Computed values

Formula  Space group  Theory  Electronic density of states near the Fermi level (within about 0.2 eV) [states/eV per atom]  C11 [GPa]  C12 [GPa]  C13 [GPa]  C33 [GPa]  C44 [GPa]
Ir6Ge2Si  P-62m, No. 189  r²SCAN  0.589  295.8  385.5  188.4  491.4  101.2